RbFeCr2O8 (space group C2/m) by r2SCAN → crystal density 3.25 g/cm^3, energy relative to competing phases -29 meV/atom, atomisation energy per atom 4.82 eV per atom
monoclinic Cs3VAs2 (space group C2/c, #15) by r2SCAN+rVV10 → crystal density 4.36 g/cm^3, energy relative to competing phases 64 meV/atom, atomisation energy per atom 2.75 eV per atom, total density of states (TDOS) at EF 0.36 per eV per atom
Mg3Pt5O12 (space group Cmmm) by r2SCAN → crystal density 9.25 g/cm^3, atomisation energy per atom 4.71 eV per atom
Heusler LuPt2In by PBE → crystal density 14.78 g/cm^3, energy relative to competing phases 26 meV/atom, atomisation energy per atom 5.29 eV per atom, total density of states (TDOS) at EF 0.43 per eV per atom
tetragonal CuGaSi2As4 (space group I-42m, #121) by r2SCAN+rVV10 → crystal density 4.87 g/cm^3, energy relative to competing phases 17 meV/atom, atomisation energy per atom 3.80 eV per atom
monoclinic ordered GeSe0.5S1.5 (space group C2, #5) by r2SCAN → crystal density 3.51 g/cm^3, energy relative to competing phases 10 meV/atom, atomisation energy per atom 3.56 eV per atom
tetragonal AgFeBr4 (space group P-42c, #112) by r2SCAN+U+rVV10 → crystal density 4.27 g/cm^3, energy relative to competing phases 40 meV/atom
monoclinic I (space group C2/m, #12), no spin by r2SCAN+D3 → crystal density 5.02 g/cm^3, total density of states (TDOS) at EF 0.28 per eV per atom; vs experiment: I2 (rhombic, Cmce): density 4.93 g/cm³
Dy3Au8In5 (space group Pm-3m) by PBE → crystal density 12.71 g/cm^3, energy relative to competing phases 46 meV/atom, total density of states (TDOS) at EF 0.48 per eV per atom
ThNpCN (space group P4/nmm) by r2SCAN → crystal density 12.09 g/cm^3, atomisation energy per atom 6.65 eV per atom, total density of states (TDOS) at EF 0.474 per eV per atom
monoclinic KSbSe2 (space group P2/c, #13) by PBE → crystal density 3.83 g/cm^3, energy relative to competing phases 7 meV/atom, atomisation energy per atom 2.91 eV per atom
hexagonal CaMn3Fe3P4 (space group P-6m2, #187) by PBE → crystal density 6.06 g/cm^3, energy relative to competing phases 58 meV/atom, atomisation energy per atom 4.47 eV per atom, total density of states (TDOS) at EF 0.61 per eV per atom
Li9Mn2P4H (space group I4/m) by r2SCAN+rVV10 → crystal density 2.03 g/cm^3, energy relative to competing phases 87 meV/atom, atomisation energy per atom 3.03 eV per atom
Mn3Ir3Ga2B (space group P-62m) by r2SCAN → crystal density 12.48 g/cm^3, energy relative to competing phases 5 meV/atom, atomisation energy per atom 5.25 eV per atom, total density of states (TDOS) at EF 0.28 per eV per atom
tetragonal Mg2SnS4 (space group I-4, #82) by r2SCAN+rVV10 → crystal density 2.90 g/cm^3, energy relative to competing phases 92 meV/atom, atomisation energy per atom 3.86 eV per atom; vs experiment: Mg2SnS4 (orthorhombic, Pnma): density 3.237 g/cm³ (single crystal, calculated from X-ray cell)
FeCr2Br6 (space group Pnnm) by r2SCAN+U+rVV10 → crystal density 4.50 g/cm^3